Computed values

Calculations on He on an interstitial site at the Shockley partial with a 90° angle between Burgers vector and dislocation line in Si (space group Fd-3m, #227) (Burgers vector 1/6⟨112⟩, line along ⟨110⟩, glide plane (111), core structure: glide set, with the single-period reconstruction, one defect per 15.4 Å of line) with DFT (r2SCAN) yield a nearest-neighbor distance of He at the dislocation core, charge state 0 of 2.48 Å, a Löwdin atomic charge of He at the dislocation core (defect charge state 0) of 0.04 e, a distance of the lowest-energy site from the dislocation core centre, charge state 0 of 1.0 Å and an excess Voronoi volume of its most stable site in the clean dislocation core, for charge state 0 of 2.0 %.
Calculations on He interstitial at the C-core 90° basal Shockley partial dislocation in SiC (space group P63mc, #186) (4H polytype, Burgers vector 1/3⟨1-100⟩, line along ⟨11-20⟩, glide plane (0001), core structure: glide set, with the double-period reconstruction, one defect per 12.3 Å of line) with DFT (r2SCAN) yield a nearest-neighbor distance of He at the dislocation core, charge state 0 of 2.06 Å, a Löwdin atomic charge of He at the dislocation core (defect charge state 0) of 0.10 e, a distance of the lowest-energy site from the dislocation core centre, charge state 0 of 1.6 Å and an excess Voronoi volume of its most stable site in the clean dislocation core, for charge state 0 of 3.6 %.